DFT results

compound, space group, system, functional, IP [eV]
strontium hydroxide, Pnma, "(001) face, outermost layer OH, subsurface H, O and Sr, from the bulk band edges", hybrid DFT (HSE06), 7.07